According to GGA-PBE, PtPdSi2 (P2_1/m) (1:1 superlattice) has a D(E) averaged from about 0.4 eV below to about 0.4 eV above EF of 0.246 states/eV per atom.
At the LDA level, Ga3PAsSb (Imm2) (remark: doubtful: the gap is so narrow that the bands may be crossed or inverted) shows a calculated bandgap of 0.11 eV.
At the GGA-PBE level, a two-dimensional (2D) nanosheet of titanium disulfide (double layer, interlayer rotation 180°, S–S eclipsed across the interface) shows a calculated bandgap of 0.00 eV.
According to optB88-vdW, ordered Zr0.5Ti0.5TaSi1.5Ge0.5 (Pm) (1:1 superlattice) has a D(E) averaged from about 0.4 eV below to about 0.4 eV above EF of 0.540 states/eV per atom.
According to LDA, ZnPdTiHf (P4mm) (1:1 superlattice) has a calculated bandgap of 0.00 eV.
According to rev-vdW-DF2, a sheet of WSeTe (two layers, parallel, Se over W) has a cell parameter a of 3.419 Å, an average nearest-neighbor distance of 2.615 Å, a thickness between the outermost atoms of 10.31 Å and a center-to-center interlayer distance of 6.797 Å.
At the WC level, Nb4Ta2C3N3 (Pm) (1:1 superlattice) shows a D(E) averaged from about 0.4 eV below to about 0.4 eV above EF of 0.531 states/eV per atom.
According to PW91, Co3V (I4/mmm) (remark: doubtful: it includes the strain energy of another functional's geometry) has a formation energy per atom of -0.11 eV/atom.